Computed values

| crystal | symmetry | case | functional | r2SCAN energy change on adsorption of H$_{2}$ without dissociation [eV] |
|---|---|---|---|---|
| orthorhombic SrMg$_{4}$Ag (150) | Cmcm | - | r²SCAN | -0.07 |
| tetragonal Sr$_{3}$Nb$_{2}$O$_{7}$ (001) | I4/mmm | - | r²SCAN | -0.14 |
| BaCa2Au4 | P-1 | (1-10) surface | r²SCAN | -0.08 |
| orthorhombic Sc$_{5}$AsS$_{4}$ (010) | Immm | - | r²SCAN | -0.15 |
| orthorhombic LuGaO$_{3}$ (121) | - | - | r²SCAN | -0.23 |
| orthorhombic AgCdInSe$_{3}$ (110) | C222$_{1}$ | - | r²SCAN | -0.05 |
| orthorhombic Y$_{6}$Ni$_{2}$Hg (100) | Immm | - | r²SCAN | -0.18 |
| triclinic CuNi$_{9}$O$_{10}$ (120) | P$\bar{1}$ | - | r²SCAN | -0.16 |
| tetragonal TaSiAs (100) | P4/nmm | - | r²SCAN | -0.45 |
| triclinic Rb$_{4}$In$_{2}$S$_{5}$ (100) | P$\bar{1}$ | - | r²SCAN | -0.07 |
| FeCoSi2 | P21 | (100) surface | r²SCAN | -0.69 |
| AgCuZnSiTe4 | I-4 | (110) surface | r²SCAN | -0.16 |
| tetragonal Sc$_{4}$O$_{5}$ (100) | I4/m | - | r²SCAN | -0.11 |
| Zr$_{2}$InN MAX phase (10$\bar{1}$0) | - | - | r²SCAN | -0.23 |
| tetragonal NaPt$_{2}$Zn$_{4}$ (100) | P4$_{2}$/mnm | - | r²SCAN | -0.07 |
| YGe3 | Cmcm | (010) surface | r²SCAN | -0.16 |
| tetragonal Ca$_{2}$AuGa$_{7}$ (112) | P4mm | - | r²SCAN | -0.11 |
| Ti$_{3}$InC$_{2}$ MAX phase (10$\bar{1}$0) | - | - | r²SCAN | -0.30 |
| orthorhombic LiCoN (100) | Pnma | - | r²SCAN | -0.10 |
| α-lanthanum metaborate (10$\bar{1}$) | - | - | r²SCAN | -0.10 |
| Ag2ZnIn2S5 | C2221 | (130) surface | r²SCAN | -0.08 |
| Ruddlesden-Popper Ba$_{2}$ZrO$_{4}$ (001) | I4/mmm | - | r²SCAN | -0.12 |
| tetragonal PrCuAs$_{2}$ (102) | P4/nmm | - | r²SCAN | -0.15 |
| trigonal La$_{9}$Al$_{3}$N$_{2}$ (0001) | P$\bar{3}$m1 | - | r²SCAN | -0.11 |
| alpha-bismuth tantalate (010) | - | - | r²SCAN | -0.08 |
| hexagonal Ti$_{2}$GeN (10$\bar{1}$0) | P6$_{3}$/mmc | - | r²SCAN | -0.22 |
| BaMo3O10 | P21/c | (010) surface | r²SCAN | -0.08 |
| Ga8As7N | F-43m | (110) surface | r²SCAN | -0.05 |
| Cu2ZnSiS4 | Pmn21 | (010) surface | r²SCAN | -0.05 |
| Ca3Ag3In8 | Immm | (001) surface | r²SCAN | -0.09 |
| orthorhombic Th$_{2}$Si$_{3}$ (001) | Imm2 | - | r²SCAN | -0.13 |
| MgZn3Se4 | I-42m | (102) surface | r²SCAN | -0.12 |